Calculated properties

| compound | case | method | remark | relative electronic energy of the doublet state (quartet = 0) [eV] |
|---|---|---|---|---|
| gaseous CoCp(NMe3)⁺ | quartet, cation of: (cyclopentadienyl)(trimethylamine)cobalt | ωB97M-V//ωB97X-D3(BJ) | the doublet is spin-contaminated, so the true gap may differ much | 0.51 |